DFT results

Within HSE06, Pd₂Si₃ (#194) is found to have a heat of formation of -0.36 eV/atom.

Within r2SCAN, Mo4SnPN2 (P-6m2) is found to have a heat of formation of -0.20 eV/atom.

Within PBEsol, ordered VTa₀.₅Nb₀.₅N₂ (#156) is found to have a bulk modulus K of 245 GPa.

HfMoTaW (#6) (keeping the TiTaWMo lattice) was studied in HSE06, where its average DOS within approximately ±0.2 eV of the Fermi level equals 0.735 states/eV per atom and its Fermi velocity averaged over the Fermi surface equals 5.187 10⁵ m/s.

Within HSE06, Mn₂Sb₂Yb (#164) (remark: doubtful) is found to have a calculated minimum vertical band gap of 1.812 eV.

Within r2SCAN, Al₂InN₃ (#164) (at 6 gigapascals) is found to have a ΔV/V_0 of -2.345 %.

ordered SiMo₀.₅W₀.₅O₅ (#2) was studied in r2SCAN (remark: doubtful), where its hole eff. mass (directional harmonic avg.) equals 3.471 m_e.

Ag₂In (#63) (biaxially strained by +1.5% in the (001) plane) was studied in PBEsol (remark: doubtful: the k-mesh, or the interpolation on it, may be too coarse; without LO-TO splitting), where its ω_max(Γ) equals 167 1/cm.